Fe3VO6 [C2/c] / r2SCAN+U / magnetization M 0.20 Bohr magnetons per atom
TaPb6SnSe2 [P-3m1] / r²SCAN / formation energy -0.28 eV per atom
monoclinic AcTaO$_4$ [C2/c, No. 15] / r²SCAN / magnetization M 0.00 Bohr magnetons per atom
Sc2ZrAs2Se2 [C2/m] / r2SCAN+rVV10 / theoretical density 5.10 g/cm3 / energy above the convex hull of competing phases 64 meV/atom / cohesive energy 5.29 eV per atom / DOS at E$_F$ 0.14 per eV per atom
orthorhombic Ni$_3$SnP$_6$ [Pmma, No. 51] / r²SCAN / theoretical density 5.19 g/cm3 / energy above the convex hull of competing phases 145 meV/atom / cohesive energy 4.00 eV per atom / DOS at E$_F$ 0.35 per eV per atom
monoclinic CuFeVO$_5$ [C2/c, No. 15] / r2SCAN+U / max. AM spin splitting 0.38 eV / average altermagnetic spin splitting 0.072 eV / energy gain of the most stable altermagnetic configuration over the lowest non-altermagnetic one 15.2 meV per magnetic atom
β-chromium orthophosphate / r2SCAN+rVV10 / magnetization M 0.00 Bohr magnetons per atom
monoclinic Cs$_5$AuSe$_2$ [Cm, No. 8] / HSE06 / computed smallest direct gap 2.31 eV / theoretical density 4.17 g/cm3 / energy above the convex hull of competing phases 71 meV/atom
Si5As3H [C2/m] / the Wannier-Mott model (on r2SCAN's masses and permittivity) (remark: by the Wannier-Mott model) / computed exciton binding energy included in the optical gap 0.04 eV
La2TaSbO8 [P-1] / HSE06 / computed smallest direct gap 5.14 eV / theoretical density 7.25 g/cm3
tetragonal CsGaSe$_2$ [I$\bar{4}$, No. 82] / PBE / volume per atom 33.2 Å3/atom
orthorhombic CaCuFe$_2$O$_5$ [Cmcm, No. 63] / r²SCAN / theoretical density 5.20 g/cm3 / energy above the convex hull of competing phases 39 meV/atom / cohesive energy 5.09 eV per atom